Simulation summary

When the isolated neutral Ni–Pt diatomic system (lowest-energy electronic solution found, classical scattering integral over the repulsive part of the pair potential, energy as ECM) is calculated with scalar-relativistic PBE0 (remark: not checked against measurements), the momentum-transfer cross section at 100 eV is 4.26 Å², the momentum-transfer cross section at 300 eV is 2.77 Å², the momentum-transfer cross section at 1000 eV is 1.61 Å² and the momentum-transfer cross section at 3000 eV is 0.909 Å².

We ran scalar-relativistic PBE0 on the isolated neutral Mn–I diatomic system (lowest-energy electronic solution found, classical scattering integral over the repulsive part of the pair potential, energy as ECM) (remark: not checked against measurements) and found that its momentum-transfer cross section at 100 eV is 4.62 Å², its momentum-transfer cross section at 300 eV is 2.86 Å², its momentum-transfer cross section at 1000 eV is 1.50 Å² and its momentum-transfer cross section at 3000 eV is 0.787 Å².

When the isolated neutral Lu–Hf diatomic system (lowest-energy electronic solution found, classical scattering integral over the repulsive part of the pair potential, energy as ECM) is calculated with scalar-relativistic Hartree-Fock (remark: not checked against measurements), the momentum-transfer cross section at 100 eV is 5.21 Å², the momentum-transfer cross section at 300 eV is 3.41 Å², the momentum-transfer cross section at 1000 eV is 2.05 Å² and the momentum-transfer cross section at 3000 eV is 1.22 Å².

We ran scalar-relativistic r²SCAN on the isolated neutral Sr–In diatomic system (lowest-energy electronic solution found, classical scattering integral over the repulsive part of the pair potential, energy as ECM) (remark: not checked against measurements) and found that its momentum-transfer cross section at 100 eV is 5.27 Å², its momentum-transfer cross section at 300 eV is 3.23 Å², its momentum-transfer cross section at 1000 eV is 1.81 Å² and its momentum-transfer cross section at 3000 eV is 0.953 Å².

When an isolated pair of neutral Zr and Tc atoms (lowest electronic state found, classical scattering by the repulsive part of the potential, by centre-of-mass energy) is calculated with scalar-relativistic PBE0 (remark: not checked against measurements), the momentum-transfer cross section at 100 eV is 4.36 Å², the momentum-transfer cross section at 300 eV is 2.97 Å², the momentum-transfer cross section at 1000 eV is 1.72 Å² and the momentum-transfer cross section at 3000 eV is 0.903 Å².

When an isolated pair of neutral Ne and Sb atoms (lowest electronic state found, classical scattering by the repulsive part of the potential, by centre-of-mass energy) is calculated with scalar-relativistic LDA (remark: not checked against measurements), the momentum-transfer cross section at 100 eV is 3.42 Å², the momentum-transfer cross section at 300 eV is 2.07 Å², the momentum-transfer cross section at 1000 eV is 1.01 Å² and the momentum-transfer cross section at 3000 eV is 0.476 Å².

We ran scalar-relativistic MP2 on the isolated neutral Al–Rb diatomic system (lowest-energy electronic solution found, classical scattering integral over the repulsive part of the pair potential, energy as ECM) (remark: not checked against measurements) and found that its momentum-transfer cross section at 100 eV is 3.92 Å², its momentum-transfer cross section at 300 eV is 2.12 Å², its momentum-transfer cross section at 1000 eV is 1.02 Å² and its momentum-transfer cross section at 3000 eV is 0.466 Å².

We ran scalar-relativistic PBE0 on the isolated neutral H–P diatomic system (lowest-energy electronic solution found, classical scattering integral over the repulsive part of the pair potential, energy as ECM) (remark: not checked against measurements) and found that its momentum-transfer cross section at 100 eV is 0.729 Å², its momentum-transfer cross section at 300 eV is 0.268 Å², its momentum-transfer cross section at 1000 eV is 0.0736 Å² and its momentum-transfer cross section at 3000 eV is 0.0186 Å².

When an isolated pair of neutral V and Te atoms (lowest electronic state found, classical scattering by the repulsive part of the potential, by centre-of-mass energy) is calculated with scalar-relativistic MP2 (remark: not checked against measurements), the momentum-transfer cross section at 100 eV is 4.66 Å², the momentum-transfer cross section at 300 eV is 2.87 Å², the momentum-transfer cross section at 1000 eV is 1.47 Å² and the momentum-transfer cross section at 3000 eV is 0.763 Å².

We ran scalar-relativistic r²SCAN on the isolated neutral He–I diatomic system (lowest-energy electronic solution found, classical scattering integral over the repulsive part of the pair potential, energy as ECM) (remark: not checked against measurements) and found that its momentum-transfer cross section at 100 eV is 1.91 Å², its momentum-transfer cross section at 300 eV is 0.957 Å², its momentum-transfer cross section at 1000 eV is 0.378 Å² and its momentum-transfer cross section at 3000 eV is 0.141 Å².

We ran scalar-relativistic ωB97M-V on the isolated neutral Ti–Zr diatomic system (lowest-energy electronic solution found, classical scattering integral over the repulsive part of the pair potential, energy as ECM) (remark: not checked against measurements) and found that its momentum-transfer cross section at 100 eV is 3.87 Å², its momentum-transfer cross section at 300 eV is 2.43 Å², its momentum-transfer cross section at 1000 eV is 1.31 Å² and its momentum-transfer cross section at 3000 eV is 0.647 Å².

When the isolated neutral Zn–Sr diatomic system (lowest-energy electronic solution found, classical scattering integral over the repulsive part of the pair potential, energy as ECM) is calculated with scalar-relativistic r²SCAN (remark: not checked against measurements), the momentum-transfer cross section at 100 eV is 4.08 Å², the momentum-transfer cross section at 300 eV is 2.48 Å², the momentum-transfer cross section at 1000 eV is 1.39 Å² and the momentum-transfer cross section at 3000 eV is 0.730 Å².

We ran scalar-relativistic LDA on the isolated neutral Si–Lu diatomic system (lowest-energy electronic solution found, classical scattering integral over the repulsive part of the pair potential, energy as ECM) (remark: not checked against measurements) and found that its momentum-transfer cross section at 100 eV is 3.87 Å², its momentum-transfer cross section at 300 eV is 2.36 Å², its momentum-transfer cross section at 1000 eV is 1.21 Å² and its momentum-transfer cross section at 3000 eV is 0.618 Å².

We ran scalar-relativistic Hartree-Fock on an isolated pair of neutral Cr and Xe atoms (lowest electronic state found, classical scattering by the repulsive part of the potential, by centre-of-mass energy) (remark: not checked against measurements) and found that its momentum-transfer cross section at 100 eV is 4.95 Å², its momentum-transfer cross section at 300 eV is 2.97 Å², its momentum-transfer cross section at 1000 eV is 1.52 Å² and its momentum-transfer cross section at 3000 eV is 0.785 Å².

When the isolated neutral Nb–Sb diatomic system (lowest-energy electronic solution found, classical scattering integral over the repulsive part of the pair potential, energy as ECM) is calculated with scalar-relativistic Hartree-Fock (remark: not checked against measurements), the momentum-transfer cross section at 100 eV is 5.61 Å², the momentum-transfer cross section at 300 eV is 3.45 Å², the momentum-transfer cross section at 1000 eV is 1.89 Å² and the momentum-transfer cross section at 3000 eV is 1.02 Å².

We ran scalar-relativistic ωB97M-V on the isolated neutral Cr–Pt diatomic system (lowest-energy electronic solution found, classical scattering integral over the repulsive part of the pair potential, energy as ECM) (remark: not checked against measurements) and found that its momentum-transfer cross section at 100 eV is 4.14 Å², its momentum-transfer cross section at 300 eV is 2.70 Å², its momentum-transfer cross section at 1000 eV is 1.57 Å² and its momentum-transfer cross section at 3000 eV is 0.861 Å².

When the isolated neutral S–Zn diatomic system (lowest-energy electronic solution found, classical scattering integral over the repulsive part of the pair potential, energy as ECM) is calculated with scalar-relativistic Hartree-Fock (remark: not checked against measurements), the momentum-transfer cross section at 100 eV is 3.09 Å², the momentum-transfer cross section at 300 eV is 1.82 Å², the momentum-transfer cross section at 1000 eV is 0.960 Å² and the momentum-transfer cross section at 3000 eV is 0.453 Å².

We ran scalar-relativistic LDA on an isolated pair of neutral Be and Pt atoms (lowest electronic state found, classical scattering by the repulsive part of the potential, by centre-of-mass energy) (remark: not checked against measurements) and found that its momentum-transfer cross section at 100 eV is 2.37 Å², its momentum-transfer cross section at 300 eV is 1.36 Å², its momentum-transfer cross section at 1000 eV is 0.643 Å² and its momentum-transfer cross section at 3000 eV is 0.286 Å².

When the isolated neutral P–Ta diatomic system (lowest-energy electronic solution found, classical scattering integral over the repulsive part of the pair potential, energy as ECM) is calculated with scalar-relativistic MP2 (remark: not checked against measurements; less sure, as one determinant describes the pair poorly), the momentum-transfer cross section at 100 eV is 3.97 Å², the momentum-transfer cross section at 300 eV is 2.45 Å² and the momentum-transfer cross section at 1000 eV is 1.28 Å².

We ran scalar-relativistic MP2 on the isolated neutral Li–Bi diatomic system (lowest-energy electronic solution found, classical scattering integral over the repulsive part of the pair potential, energy as ECM) (remark: not checked against measurements) and found that its momentum-transfer cross section at 100 eV is 2.49 Å², its momentum-transfer cross section at 300 eV is 1.34 Å², its momentum-transfer cross section at 1000 eV is 0.584 Å² and its momentum-transfer cross section at 3000 eV is 0.244 Å².

We ran scalar-relativistic CCSD(T) on an isolated pair of neutral Cu and As atoms (lowest electronic state found, classical scattering by the repulsive part of the potential, by centre-of-mass energy) (remark: not checked against measurements) and found that its momentum-transfer cross section at 100 eV is 3.59 Å² and its momentum-transfer cross section at 300 eV is 2.31 Å².

We ran scalar-relativistic CCSD(T) on the isolated neutral Si–Cd diatomic system (lowest-energy electronic solution found, classical scattering integral over the repulsive part of the pair potential, energy as ECM) (remark: not checked against measurements) and found that its momentum-transfer cross section at 100 eV is 3.77 Å², its momentum-transfer cross section at 300 eV is 2.33 Å², its momentum-transfer cross section at 1000 eV is 1.19 Å² and its momentum-transfer cross section at 3000 eV is 0.567 Å².

We ran scalar-relativistic Hartree-Fock on the isolated neutral Al–Sn diatomic system (lowest-energy electronic solution found, classical scattering integral over the repulsive part of the pair potential, energy as ECM) (remark: not checked against measurements; the basis may hold a barely bound electron too tightly) and found that its momentum-transfer cross section at 3000 eV is 0.559 Å².

When the isolated neutral Li–Re diatomic system (lowest-energy electronic solution found, classical scattering integral over the repulsive part of the pair potential, energy as ECM) is calculated with scalar-relativistic LDA (remark: not checked against measurements), the momentum-transfer cross section at 100 eV is 2.05 Å², the momentum-transfer cross section at 300 eV is 1.13 Å², the momentum-transfer cross section at 1000 eV is 0.519 Å² and the momentum-transfer cross section at 3000 eV is 0.220 Å².

We ran scalar-relativistic MP2 on the isolated neutral Ba–Pb diatomic system (lowest-energy electronic solution found, classical scattering integral over the repulsive part of the pair potential, energy as ECM) (remark: not checked against measurements; less sure, as one determinant describes the pair poorly) and found that its momentum-transfer cross section at 1000 eV is 2.40 Å² and its momentum-transfer cross section at 3000 eV is 1.33 Å².

When the isolated neutral O–Cu diatomic system (lowest-energy electronic solution found, classical scattering integral over the repulsive part of the pair potential, energy as ECM) is calculated with scalar-relativistic CCSD(T) (remark: not checked against measurements), the momentum-transfer cross section at 100 eV is 2.14 Å², the momentum-transfer cross section at 300 eV is 1.22 Å², the momentum-transfer cross section at 1000 eV is 0.604 Å² and the momentum-transfer cross section at 3000 eV is 0.271 Å².

When the isolated neutral H–In diatomic system (lowest-energy electronic solution found, classical scattering integral over the repulsive part of the pair potential, energy as ECM) is calculated with scalar-relativistic r²SCAN (remark: not checked against measurements), the momentum-transfer cross section at 100 eV is 1.11 Å², the momentum-transfer cross section at 300 eV is 0.531 Å², the momentum-transfer cross section at 1000 eV is 0.196 Å² and the momentum-transfer cross section at 3000 eV is 0.0627 Å².

We ran scalar-relativistic LDA on the isolated neutral Ir–Bi diatomic system (lowest-energy electronic solution found, classical scattering integral over the repulsive part of the pair potential, energy as ECM) (remark: not checked against measurements) and found that its momentum-transfer cross section at 100 eV is 6.02 Å², its momentum-transfer cross section at 300 eV is 4.06 Å², its momentum-transfer cross section at 1000 eV is 2.40 Å² and its momentum-transfer cross section at 3000 eV is 1.39 Å².

When the isolated neutral F–Te diatomic system (lowest-energy electronic solution found, classical scattering integral over the repulsive part of the pair potential, energy as ECM) is calculated with scalar-relativistic Hartree-Fock (remark: not checked against measurements), the momentum-transfer cross section at 100 eV is 3.29 Å², the momentum-transfer cross section at 300 eV is 2.00 Å², the momentum-transfer cross section at 1000 eV is 0.973 Å² and the momentum-transfer cross section at 3000 eV is 0.451 Å².

We ran scalar-relativistic CCSD(T) on the isolated neutral Si–Ge diatomic system (lowest-energy electronic solution found, classical scattering integral over the repulsive part of the pair potential, energy as ECM) (remark: not checked against measurements) and found that its momentum-transfer cross section at 100 eV is 3.13 Å², its momentum-transfer cross section at 300 eV is 1.83 Å², its momentum-transfer cross section at 1000 eV is 0.941 Å² and its momentum-transfer cross section at 3000 eV is 0.436 Å².

We ran scalar-relativistic MP2 on the isolated neutral Li–I diatomic system (lowest-energy electronic solution found, classical scattering integral over the repulsive part of the pair potential, energy as ECM) (remark: not checked against measurements) and found that its momentum-transfer cross section at 100 eV is 2.34 Å², its momentum-transfer cross section at 300 eV is 1.23 Å², its momentum-transfer cross section at 1000 eV is 0.512 Å² and its momentum-transfer cross section at 3000 eV is 0.203 Å².

We ran scalar-relativistic r²SCAN on the isolated neutral K–Y diatomic system (lowest-energy electronic solution found, classical scattering integral over the repulsive part of the pair potential, energy as ECM) (remark: not checked against measurements) and found that its momentum-transfer cross section at 100 eV is 4.40 Å², its momentum-transfer cross section at 300 eV is 2.56 Å², its momentum-transfer cross section at 1000 eV is 1.25 Å² and its momentum-transfer cross section at 3000 eV is 0.599 Å².